HISS predicts that Al_In with added H near the a-HfO$_{2}$/a-In$_{2}$O$_{3}$ interface (6.7 Å deep in a-In$_{2}$O$_{3}$, measured from interface 1) (remark: one site in one model; shallow levels aren't counted) has a lowest-formation-energy charge state across the whole amorphous In$_{2}$O$_{3}$ band gap of 1 e.